{"formula": "ordered Ta0.5Nb0.5SSe", "sg": "P3m1", "case": "(2,2) superlattice", "xc": "PBE+rVV10L", "remark": "doubtful", "N(E) within ~0.4 eV of EF [states/eV per atom]": 0.667}
{"formula": "SnMoNi6", "sg": "P2_1/m", "case": "(2,2) superlattice", "xc": "DFT-PBEsol", "N(E) within ~0.4 eV of EF [states/eV per atom]": 0.797}
{"formula": "LiMgBi", "sg": "P4/nmm", "xc": "r2SCAN+rVV10", "N(E) within ~0.4 eV of EF [states/eV per atom]": 0.155}
{"formula": "CoNiSi2Ge2", "sg": "R3m", "case": "(2,2) superlattice", "xc": "DFT-PBEsol", "remark": "doubtful: the average over energy may be far from the value at the Fermi level itself, and can even change the other way", "N(E) within ~0.4 eV of EF [states/eV per atom]": 0.268}
{"formula": "WC-type TaC", "sg": "P-6m2", "xc": "DFT (r2SCAN)", "N(E) within ~0.4 eV of EF [states/eV per atom]": 0.729}
{"formula": "NiWNb2Mo4", "sg": "P4/mmm", "case": "(1,1) superlattice", "xc": "DFT-PBEsol", "N(E) within ~0.4 eV of EF [states/eV per atom]": 0.998}
{"formula": "Ru2NiPtGeSi3", "sg": "Pm", "case": "(1,1) superlattice", "xc": "DFT-PBE", "N(E) within ~0.4 eV of EF [states/eV per atom]": 0.297}
{"formula": "Nb2CN", "sg": "P-6m2", "case": "(1,1) superlattice", "xc": "WC", "N(E) within ~0.4 eV of EF [states/eV per atom]": 0.490}
{"formula": "MnCoAs2P2", "sg": "P2/m", "case": "1 + 1 superlattice", "xc": "SCAN", "N(E) within ~0.4 eV of EF [states/eV per atom]": 0.221, "spin polarisation of the electronic states near the Fermi level [%]": -58.68, "max. atomic spin moment ms [μB]": 0.818}
{"formula": "Pt", "sg": "Fm-3m", "xc": "WC", "remark": "doubtful", "N(E) within ~0.4 eV of EF [states/eV per atom]": 1.518}
{"formula": "TiMoSi2", "sg": "P-6m2", "xc": "WC", "N(E) within ~0.4 eV of EF [states/eV per atom]": 0.565}
{"formula": "MnPtSe2", "sg": "Pmma", "xc": "DFT (r2SCAN)", "N(E) within ~0.4 eV of EF [states/eV per atom]": 0.536, "spin polarisation of the electronic states near the Fermi level [%]": -17.01, "max. atomic spin moment ms [μB]": 3.763}